Simulation summary

Cu2O [Pn-3m]
functional: optB86b-vdW
energy of formation: -0.5 eV/atom
lab value: formation enthalpy = -168.6 kJ/mol (cuprite, 298 K)